Compound & Symmetry & Case & Method & Remark & Result \\
\hline
C15 TaCo$_{2}$ & Fd$\bar{3}$m & uniaxial strain ε = +3.6% along [001] & EAM (force field) & - & ΔE vs. the undeformed cell 7.903 meV atom⁻¹; uniaxial stress (tension positive) 5.433 GPa \\
ZnSiO$_{3}$ (zinc metasilicate) & C2/m & uniaxial strain ε = -0.75% along [010] & PW91 & - & ΔE vs. the undeformed cell 0.417 meV atom⁻¹; uniaxial stress (tension positive) -2.374 GPa \\
Ge9 Si1 & I$\bar{4}$m2 & under +3.6% shear between [001] and [100] & PET-MAD-S 1.6 (machine-learned potential) & - & ΔE vs. the undeformed cell 4.223 meV atom⁻¹; τ 1.685 GPa \\
Ga3 P2 Sb1 & I$\bar{4}$m2 & biaxial ε$_{∥}$ = -4.5%, (110) plane & PET-MAD-S 1.6+D3(BJ) (machine-learned potential) & - & ΔE vs. the undeformed cell 35.45 meV atom⁻¹; avg. in-plane stress (+ = tension) -5.968 GPa \\
Ag1 Al1 Cu1 Pt1 & Pmmm & +1% [010] uniaxial strain, lateral dimensions fixed & MACE-MPA-0 (machine-learned potential) & - & ΔE vs. the undeformed cell 0.996 meV atom⁻¹; uniaxial stress (tension positive) 2.161 GPa \\
As2 Ga4 P1 Sb1 & R3m & biaxial ε$_{∥}$ = +1%, (0001) plane & GFN1-xTB (tight binding) & - & ΔE vs. the undeformed cell 1.778 meV atom⁻¹; avg. in-plane stress (+ = tension) 1.144 GPa \\
SnGeSSe3 & P3m1 & +2% uniaxial strain along [1-100] & PBE+D3(BJ) & - & ΔE vs. the undeformed cell 2.798 meV atom⁻¹; uniaxial stress (tension positive) 1.876 GPa \\
Cu1 Zr1 & Cm & uniaxial strain ε = +0.8% along [100] & EAM (force field) & doubtful: it relaxed to a cell whose proportions differ from the given one's by over 8% & ΔE vs. the undeformed cell 0.492 meV atom⁻¹; uniaxial stress (tension positive) 1.087 GPa \\